{"formula": "ZrCu4Ag", "sg": "F-43m, #216", "xc": "r²SCAN", "density ρ [g/cc]": 9.03, "E_compound − E_competing phases [meV/atom]": -23, "atomization energy per atom [eV atom⁻¹]": 4.18, "total DOS at the Fermi energy [per eV per atom]": 0.61}
{"formula": "AgGeSiP3", "sg": "Cc", "xc": "r²SCAN", "density ρ [g/cc]": 4.15, "E_compound − E_competing phases [meV/atom]": 24, "atomization energy per atom [eV atom⁻¹]": 3.68}
{"formula": "IrIn6", "sg": "P4/mmm, #123", "xc": "r²SCAN", "density ρ [g/cc]": 8.68, "E_compound − E_competing phases [meV/atom]": 84, "atomization energy per atom [eV atom⁻¹]": 3.16, "total DOS at the Fermi energy [per eV per atom]": 0.42}
{"formula": "Zn5Te4Se", "sg": "I-4, #82", "xc": "r2SCAN+rVV10", "density ρ [g/cc]": 5.66, "E_compound − E_competing phases [meV/atom]": 9, "atomization energy per atom [eV atom⁻¹]": 2.70}
{"formula": "Nd4O4Se3", "sg": "Amm2, #38", "xc": "r²SCAN", "density ρ [g/cc]": 6.60, "E_compound − E_competing phases [meV/atom]": -19, "measured": "density = 6.76 g/cm³ (directly measured density)"}
{"formula": "LiNiSb", "sg": "F-43m, #216", "xc": "r²SCAN", "density ρ [g/cc]": 6.15, "E_compound − E_competing phases [meV/atom]": 83, "atomization energy per atom [eV atom⁻¹]": 3.27, "total DOS at the Fermi energy [per eV per atom]": 0.55}
{"formula": "TiTa3Si2", "sg": "Fmm2, #42", "xc": "r²SCAN", "density ρ [g/cc]": 11.29, "E_compound − E_competing phases [meV/atom]": -8, "total DOS at the Fermi energy [per eV per atom]": 0.59}
{"formula": "Y5InSe4", "sg": "I4/m, #87", "xc": "r2SCAN+rVV10", "density ρ [g/cc]": 5.83, "E_compound − E_competing phases [meV/atom]": 0, "atomization energy per atom [eV atom⁻¹]": 5.29, "total DOS at the Fermi energy [per eV per atom]": 0.32}
{"formula": "Cu48GaSn15", "sg": "Fmm2, #42", "xc": "r²SCAN", "density ρ [g/cc]": 9.13, "E_compound − E_competing phases [meV/atom]": 29, "atomization energy per atom [eV atom⁻¹]": 3.71, "total DOS at the Fermi energy [per eV per atom]": 0.26}
{"formula": "KZnBi", "sg": "P-6m2, #187", "xc": "r2SCAN+rVV10", "density ρ [g/cc]": 5.25, "E_compound − E_competing phases [meV/atom]": 14, "atomization energy per atom [eV atom⁻¹]": 2.06, "total DOS at the Fermi energy [per eV per atom]": 0.02}
{"formula": "Ra2IrO5", "sg": "Pnma", "xc": "r2SCAN+rVV10", "density ρ [g/cc]": 9.57, "E_compound − E_competing phases [meV/atom]": -23, "atomization energy per atom [eV atom⁻¹]": 5.19}
{"formula": "Na3AsS4", "sg": "I-43m, #217", "case": "no spin", "xc": "r2SCAN+rVV10", "density ρ [g/cc]": 2.65, "atomization energy per atom [eV atom⁻¹]": 3.27}